Formula	System	Method	Remark	Smallest-magnitude principal value of the ¹¹B hyperfine tensor [MHz]	Intermediate-magnitude principal value of the ¹¹B hyperfine tensor [MHz]	¹¹B hyperfine tensor eigenvalue of largest magnitude [MHz]	Core polarisation term of the ¹¹B isotropic HFCC [MHz]
h-BN	B antisite on the N site, at the measured lattice, charge +1, spin 1/2, about C1 symmetry, nucleus: B with 3 N at 1.44 to 1.46 Å, 3.83 Å from the atom with the most spin	HSE06	the state is in doubt; in a test radical the isotropic part was over 25% off the all-electron value	9.12	9.40	14.9	-1.27